First-principles data

Formula; Symmetry; Method; Remark; CBM effective mass [m0]
Be2Zn3Se4Te; R3m; DFT (PBEsol); -; 0.14
Pb6SnTe7; R-3m; r2SCAN meta-GGA; doubtful; 0.16
Cs2MgC2O6; R-3m; optB88-vdW; doubtful: it relaxed to a cell whose proportions differ from the given one's by over 8%; 1.12
Li2MgCdAs2; P-4m2; DFT (PBEsol); -; 0.08
FrAlO2; Fd-3m; AM05; -; 0.27
Pb4CdS3Se2; I4mm; optB88-vdW; doubtful: the gap is so narrow that the bands may be inverted; 0.20
strontium orthosilicate (Sr2SiO4); Fddd; r²SCAN+D4; -; 0.43
Ge5SSe2Te2; R3m; r2SCAN meta-GGA; doubtful: the gap is so narrow that the bands may be inverted; 0.24
Ba3Ga2O6; I4/mmm; DFT-LDA; -; 0.33
CdZn2SeTe2; I-4m2; DFT (PBEsol); -; 0.07
Sc3In3AlGaN8; P2/m; DFT (PBEsol); -; 0.25
SrCa2Te3; P-3m1; GLLB-SC; -; 0.37